Calculations on a neutral In vacancy in In3GaO6 [R-3] (In-rich) with r²SCAN yield an energy of formation with atoms fixed at their unrelaxed positions of 10.17 eV and a change in net magnetisation of 1 Bohr magnetons.
Calculations on a random alloy of Cd0.875Fe0.125Se [P63mc] with r2SCAN+rVV10 yield an average first-neighbour Cd–Se interatomic distance of 2.64 Å and an average first-neighbour Fe–Se interatomic distance of 2.47 Å.
With r2SCAN+U, we obtain for a neutral Ni vacancy in β-Ni2As2O7 [C2/m] (Ni-rich) (remark: Another defect let the crystal relax to a form that is 3 meV per atom lower, so the crystal is unstable at 0 K) a change in net magnetisation of 0.0 Bohr magnetons.
Calculations on Zn3WN4 [Pmn21] with r²SCAN yield a closest W–N contact distance of 1.86 Å and a closest Zn–N contact distance of 2.02 Å.
With r²SCAN, we obtain for a (103)-oriented Zr3AuIn2 surface [P4/mmm] (Zr3AuIn2-terminated, with Zr3AuIn2 beneath) a shift of the outer Zr atoms toward the vacuum, relative to the slab midplane of -0.09 Å, a shift of the outer In atoms toward the vacuum, relative to the slab midplane of 0.16 Å and a shift of the outer Au atoms toward the vacuum, relative to the slab midplane of -0.10 Å.
Calculations on the point defect Ho_{Zn} in Zn4Se3S [R3m] (3a position (0, 0, 0.74), optimal growth conditions for forming this defect) with r2SCAN with HSE06 band edges yield a defect formation energy of the +1 charge state for EF at the valence band edge of -0.41 eV, a defect formation energy of the 0 charge state for EF at the valence band edge of 2.04 eV and a defect formation energy of the -1 charge state for EF at the valence band edge of 4.98 eV.
With r2SCAN with HSE06 band edges, we obtain for the point defect N_{S} in Lu5GaS9 [P-1] (2i site at (0.48, 0.33, 0.04)) an acceptor ionization energy (0/-1) of 0.33 eV and an acceptor level (0/-1) below Ec of 2.43 eV.
With r²SCAN, we obtain for a (40-1)-oriented NiCr2Se4 surface [C2/m] (terminated by half a layer of Ni, with Se beneath) a surface energy γ of 0.7 J/m².
Calculations on Se on Hg's site in HgCd2Se3 [Cc] with HSE06 (remark: further charges may be stable) yield a double donor level (+2/+1) above Ev of 0.17 eV, a double donor level (+2/+1) below Ec of 0.77 eV, a donor level (+1/0) above Ev of 0.35 eV and a donor ionization energy (+1/0) of 0.59 eV.
With r²SCAN, we obtain for an excess electron self-trapped as a small polaron in Rb2Cd(SeO3)2 [R-3m] an EST of 0.82 eV, a level position below the CBM of 3.33 eV and a distortion energy E_dist of 2.51 eV.
With r2SCAN with HSE06 band edges, we obtain for the point defect Ca_{Al} in Ca3AlP3 [Pnma] (remark: further charges may be stable) an acceptor ionization energy (0/-1) of 0.26 eV and an acceptor level (0/-1) below Ec of 1.30 eV.
Calculations on PaOBr [C2/m] with r2SCAN+rVV10 yield an E_vac − E_CBM (monolayer) of 3.83 eV, a layer thickness z_max − z_min from atomic coordinates of 6.91 Å, a single-layer strain on separation from the parent crystal of 0.0 %, a layer-to-layer distance in the crystal of 9.96 Å and a distance of closest approach between atoms of different layers of 3.80 Å.
With r2SCAN+rVV10 with HSE06 band edges, we obtain for Sb on Sn's site in Cu2HgSnTe2Se2 [C2] (in the growth that favours it most) (remark: further charges may be stable) a formation energy for EF in the middle of the band gap of 0.54 eV.
With r²SCAN, we obtain for a (001)-oriented Ga7AlO12 surface [P-1] (O-terminated, with 2 Ga, O and 2 O beneath) a surface energy γ of 1.7 J/m².
With r2SCAN with HSE06 band edges, we obtain for the point defect V_{Ba} in Ba4Hf3O10 [I4/mmm] (4e (0, 0, 0.3)) (remark: further charges may be stable) an unpaired-electron count n_unp at a net charge of +2 of 0.00, an unpaired-electron count n_unp at a net charge of -1 of 1 and an unpaired-electron count n_unp at a net charge of -2 of 0.00.
With r2SCAN with HSE06 band edges, we obtain for the point defect Li_{i} in orthorhombic Ca2Si (at the defect's most favorable μ limit) a defect formation energy of the +1 charge state for EF at the valence band edge of 0.38 eV and a defect formation energy of the 0 charge state for EF at the valence band edge of 1.08 eV.